DFT results

carbon (C) [Fd$\bar{3}$m, no. 227], Fe$_{i}$ diffusion, path: the lowest for long-range travel, charge +1 by PBEsol → migration energy 1.68 eV
diffusion of the Sc vacancy along the coincidence interface of Al3Sc(111) with Ru(0001), matched at 3:13 surface cells, rotated by 16.1°, Ru strained by 2.7% and 2.7% by RPBE (remark: the same calculation in r2SCAN missed its lab check; an idealized interface) → activation energy for migration along [10$\bar{1}$] 1.89 eV, activation energy for migration along [$\bar{1}$2$\bar{1}$] 1.89 eV, migration barrier along the easiest direction, referenced to bulk -1.34 eV, migration barrier in the easiest direction minus the bulk's, plus the segregation energy -2.08 eV
the Si adatom on Si-terminated ThSi2-type LaSi2(101), top atoms shifted to the lowest form found in the cut's own cell by RPBE (remark: the same calculation in r2SCAN missed its lab check on pure metals' adatoms; a lower path may exist) → E$_m$ (∥ [010]) 0.45 eV, diffusion activation energy Q = E$_f$ + E$_m$ along [010], stoichiometric crystal at 300 °C 0.63 eV, migration barrier perpendicular to [010] 1.05 eV, diffusion activation energy Q = E$_f$ + E$_m$ across [010], stoichiometric crystal at 300 °C 1.22 eV, transition-state energy above the lowest-lying metastable state on the migration path across [010] 0.54 eV
molybdenum disilicide (MoSi$_2$) [I4/mmm, no. 139], vacancy-mediated migration of Pt, on Mo's site, paired with a vacancy of Mo by r2SCAN (remark: not checked against measurements; an upper bound; activation energies built on it missed their lab check) → migration energy in the (001) plane 6.22 eV, upper bound on the barrier to 3D long-range migration, E$_m$ 7.06 eV, highest saddle-point energy for solute jumps, relative to the most stable solute–vacancy pair 4.68 eV
diffusion of the pair of substitutional S and a vacancy on Al sites in bulk CsCl-type IrAl by PBEsol (remark: not checked against measurements) → E$_m$ 2.14 eV
vacancy on the Ir sublattice at the Si-terminated (011) surface of MnP-type IrSi, ideal cut, lowest-energy termination by PBEsol (remark: the same calculation in r2SCAN missed its lab check on pure metals' adatoms; the perfect crystal would probably distort at 0 K; a lower path may exist; the crystal distorts easily, so it may depend on the cell) → E$_m$ (∥ [100]) 2.07 eV, migration barrier perpendicular to [100] 2.63 eV
dititanium nitride (Ti$_2$N) [P4$_2$/mnm, no. 136], Mn$_{i}$ diffusion by PBEsol on r2SCAN geometries (remark: not checked against measurements) → E$_m$ along [001] 0.28 eV, solution energy at the highest saddle point, relative to bulk Mn 3.91 eV
TiAlN$_2$ [I4$_1$/amd, no. 141], diffusion of N-site Sn via N vacancies, an ordered alloy by RPBE on r2SCAN geometries (remark: not checked against measurements; activation energies built on it missed their lab check) → E$_m$ along [010] 3.32 eV, upper bound on the barrier to 3D long-range migration, E$_m$ 3.34 eV, highest saddle-point energy for solute jumps, relative to the most stable solute–vacancy pair 2.05 eV
AuAl [P21/m], Au vacancy, cell with β = 92° by RPBE (remark: the same calculation in r2SCAN missed its lab check on diffusion in compounds; a lower path may exist) → migration energy along the b axis 0.70 eV, b-axis diffusion activation energy, E$_f$ + E$_m$, stoichiometric crystal at 300 °C 1.35 eV
Cu$_3$Al [Pmmn, no. 59], Al_Cu-V_Cu pair, with the a axis shorter than b by PBEsol (remark: the same calculation in r2SCAN missed its lab check on diffusion in compounds; a lower path may exist) → E$_m$ (∥ a) 0.85 eV, activation energy for diffusion along a (formation + migration), stoichiometric crystal at 300 °C 2.21 eV, diffusion barrier along [100] with the lowest metastable state along the pathway as the energy zero 0.77 eV, migration energy along the b axis 0.82 eV, b-axis diffusion activation energy, E$_f$ + E$_m$, stoichiometric crystal at 300 °C 2.18 eV, activation energy for b-axis migration, measured from the lowest-lying metastable configuration on the path 0.74 eV
Hf vacancy on the Al/Hf-terminated (111) surface of CrB-type HfAl, ideal cut, lowest-energy termination by RPBE (remark: the same calculation in r2SCAN missed its lab check on pure metals' adatoms; its lowest form is Al vacancy plus Al on Hf's site) → E$_m$ (∥ [10$\bar{1}$]) 1.63 eV, diffusion activation energy Q = E$_f$ + E$_m$ along [10$\bar{1}$], stoichiometric crystal at 300 °C 2.38 eV, migration energy in the [10$\bar{1}$] direction referenced to the lowest metastable state on the path 1.48 eV
HfO2 [Pca21], As migration by the interstitial mechanism, path: the lowest for long-range travel along one line, charge -1 by r2SCAN (remark: not checked against measurements) → migration energy 0.57 eV
Au adatom on Al/Au-terminated fluorite AuAl2(110), ideal cut by RPBE (remark: the same calculation in r2SCAN missed its lab check on pure metals' adatoms; may depend on the cell's size; this ideal face wouldn't be stable in equilibrium) → E$_m$ (∥ [$\bar{1}$10]) 0.37 eV, migration barrier perpendicular to [$\bar{1}$10] 0.95 eV
Ni$_2$Al$_3$ [P$\bar{3}$m1, no. 164], Al_Ni-V_Ni pair by r2SCAN (remark: this method missed its lab check on diffusion in compounds; a lower path may exist) → basal-plane migration energy 2.37 eV, E$_a$ for diffusion in the a–b plane, formation energy included, stoichiometric material at 300 °C 3.58 eV, basal-plane migration barrier relative to the lowest metastable state on the path 2.20 eV, migration energy along the c axis 2.70 eV, c-axis diffusion activation energy Q, E$_f$ + E$_m$, stoichiometric composition at 300 °C 3.92 eV
Ti$_2$AlN [P6$_3$/mmc, no. 194], Si$_{i}$ diffusion by HSE06 on r2SCAN geometries (remark: not checked against measurements; a hybrid on so coarse a k-mesh is unreliable in a metal) → migration energy in the (001) plane 0.41 eV
titanium nitride (TiN) [Fm$\bar{3}$m, no. 225], vacancy-mediated migration of Li, on Ti's site, paired with a vacancy of Ti by optB86b-vdW on r2SCAN geometries (remark: not checked against measurements; activation energies built on it missed their lab check) → activation energy for migration in three dimensions 3.35 eV, highest saddle-point energy for solute jumps, relative to the most stable solute–vacancy pair 1.73 eV